Computed values

BiCuP₂Se₆ (C2/c) / HSE06+D3 / magnetic moment 0.00 μB/atom
Mg₂Ir₅BeB₂ (P4/mbm), (100) surface / r2SCAN / work function 4.50 eV
GeSiS₃ (P2₁/c), (010) surface / r2SCAN / surface energy 0.06 J/m2
NaBaZnAlSe4 (P4/nbm) / r²SCAN+rVV10 / formation energy -1.38 eV/atom
VW (Imma), (114) surface / r2SCAN / surface energy 3.44 J/m2
TaWTe2S2 (R-3m), (0001) surface / optB86b-vdW / surface energy 0.22 J/m2
tetragonal zircon BiVO4 (I41/amd) / HSE06 / calculated least direct gap 3.74 eV / calculated band gap with spin-orbit coupling 3.47 eV
HgMnTeO6 (P321) / r²SCAN+U / magnetic moment 0.33 μB/atom